DFT results

tetragonal K<sub>4</sub>(O<sub>2</sub>)Cl<sub>2</sub> (space group I4/mmm, tetragonal) by r2SCAN+rVV10 -> net magnetization 0.0 μ_B/atom